Simulation summary

1. clean MgO(100) surface, recoil ejection of Mg from the surface, kick along the outward normal to the Mg atom, which has 5 Mg-O bonds to the surface and lies 0.04 Å below the highest atom, 1.41 nm² cell at 0 K, one trajectory after a recoil of 12.64 eV: r2SCAN molecular dynamics force pulling the Mg back (at 62.32 fs) 1.36 eV/Å, force pulling the Mg back (at 86.32 fs) 0.34 eV/Å